With HSE, we obtain for the H-vacancy pair (H_i–V_O) in cubic scandium sesquioxide (remark: the atom fills the vacancy) a metastable double donor level (2+/+) above E_v of 1.11 eV and a metastable double donor level (2+/+) below E_c of 4.58 eV.